Relaxed structures from a DFT study of these cases:
- bulk wurtzite AlN; stress-free
- bulk fcc Al; stress-free
- a shorted capacitor of wurtzite AlN (0001) between Al(111) electrodes; 8 cation planes thick, fcc Al strained to fit the film, abrupt single-domain model

They can include metastable forms, forms that only their symmetry keeps from distorting, and reference structures, such as a clean host or a free molecule. Many lattices were held, and may come from another functional. Learned potentials proposed many of the starting structures, and made any amorphous part.

A periodic stack of film and electrode (101 Al and 55 N atoms), relaxed in r2SCAN+rVV10 with its third lattice vector free:
156
Lattice="-1.5503 8.0558 0 -7.7517 2.6853 0 -1.0924 -1.0949 32.9627" pbc="T T T"
N -7.773 2.75 1.811
N -6.231 5.438 1.828
N -7.765 8.127 1.829
N -4.67 8.111 1.827
N -4.668 2.745 1.867
N -1.569 2.755 1.868
N -3.126 5.435 1.866
Al -1.568 0.951 2.421
Al -6.231 3.646 2.422
Al -3.121 3.646 2.447
Al -7.768 6.34 2.433
Al -4.681 6.329 2.433
Al -1.565 6.338 2.421
Al -6.216 9.007 2.434
N -1.57 0.955 4.318
N -6.225 3.645 4.318
N -3.121 3.645 4.335
N -7.77 6.332 4.325
N -4.675 6.329 4.325
N -1.568 6.332 4.318
N -6.22 9.012 4.325
Al -7.772 2.749 4.915
Al -4.673 2.749 4.912
Al -1.569 2.747 4.912
Al -6.223 5.433 4.917
Al -3.12 5.437 4.912
Al -7.772 8.121 4.916
Al -4.67 8.119 4.916
N -7.772 2.748 6.808
N -4.673 2.748 6.807
N -1.57 2.747 6.807
N -6.222 5.432 6.809
N -3.12 5.435 6.807
N -7.772 8.118 6.809
N -4.671 8.119 6.809
Al -1.57 0.958 7.401
Al -6.222 3.642 7.401
Al -3.121 3.643 7.396
Al -7.773 6.327 7.401
Al -4.671 6.328 7.4
Al -1.57 6.328 7.401
Al -6.222 9.014 7.4
N -1.57 0.957 9.294
N -6.221 3.642 9.294
N -3.121 3.643 9.291
N -7.772 6.328 9.295
N -4.67 6.328 9.293
N -9.321 9.013 9.293
N -6.221 9.013 9.293
Al -7.771 2.747 9.885
Al -4.67 2.748 9.884
Al -1.571 2.748 9.884
Al -6.22 5.433 9.884
Al -3.12 5.433 9.884
Al -7.771 8.119 9.885
Al -4.67 8.117 9.884
N -7.772 2.747 11.778
N -4.67 2.748 11.778
N -1.572 2.748 11.777
N -6.22 5.434 11.778
N -3.121 5.433 11.777
N -7.772 8.119 11.778
N -4.671 8.117 11.778
Al -1.57 0.957 12.369
Al -6.221 3.643 12.368
Al -3.121 3.644 12.372
Al -7.772 6.328 12.368
Al -4.669 6.328 12.372
Al -9.323 9.012 12.372
Al -6.221 9.014 12.371
N -1.569 0.958 14.26
N -6.222 3.644 14.259
N -3.122 3.647 14.267
N -7.772 6.327 14.258
N -4.667 6.329 14.268
N -9.324 9.011 14.267
N -6.221 9.014 14.265
Al -7.771 2.748 14.852
Al -1.57 2.748 14.851
Al -4.674 2.751 14.854
Al -6.222 5.434 14.851
Al -3.12 5.434 14.868
Al -7.772 8.115 14.852
Al -4.667 8.122 14.856
N -7.771 2.743 16.745
N -4.682 2.753 16.75
N -1.575 2.75 16.742
N -6.218 5.437 16.742
N -7.768 8.108 16.746
N -3.12 5.434 16.781
N -4.663 8.127 16.753
Al -4.673 0.958 17.353
Al -1.555 0.97 17.381
Al -3.129 3.633 17.376
Al -6.237 3.652 17.378
Al -7.773 6.313 17.38
Al -4.677 6.342 17.377
Al -9.305 9.009 17.381
Al -7.812 4.623 19.88
Al -3.173 5.534 19.922
Al -2.097 0.166 19.991
Al -4.717 1.052 20.027
Al -7.293 1.911 19.963
Al -2.68 2.848 19.986
Al -5.254 3.753 19.984
Al -5.735 6.445 19.966
Al -8.349 7.286 19.953
Al -1.598 1.653 22.299
Al -4.182 2.562 22.338
Al -6.763 3.452 22.313
Al -2.135 4.349 22.306
Al -4.69 5.25 22.295
Al -7.288 6.136 22.295
Al -2.628 7.024 22.342
Al -5.21 7.927 22.309
Al -7.812 8.826 22.306
Al -6.216 4.949 24.638
Al -8.835 5.839 24.624
Al -6.756 7.658 24.643
Al -3.154 1.384 24.718
Al -5.701 2.282 24.73
Al -8.291 3.178 24.654
Al -3.646 4.039 24.738
Al -4.176 6.746 24.66
Al -9.327 8.524 24.669
Al -7.292 6.15 26.779
Al -2.112 0.216 26.938
Al -7.249 1.954 26.943
Al -3.18 5.538 26.937
Al -4.76 0.909 27.18
Al -2.492 2.889 27.21
Al -5.351 3.915 27.191
Al -7.773 4.19 28.561
Al -5.383 6.708 28.573
Al -8.768 7.493 28.576
Al -2.657 7.023 29.058
Al -4.209 2.557 29.71
Al -5.665 4.88 30.398
Al -9.21 5.324 30.402
Al -7.052 8.184 30.4
Al -2.814 0.28 30.466
Al -6.881 2.488 30.465
Al -2.933 4.896 30.468
N -2.676 -0.091 32.339
N -7.271 2.54 32.339
N -5.768 5.197 32.311
N -2.694 5.206 32.341
N -8.896 5.26 32.315
N -7.279 7.937 32.311
Al -1.113 -1.028 32.859
Al -5.701 1.67 32.944
Al -2.709 1.704 32.945
Al -7.342 4.342 32.889
Al -4.233 4.278 32.942
Al -5.751 7.001 32.887
Al -8.85 7.051 32.889
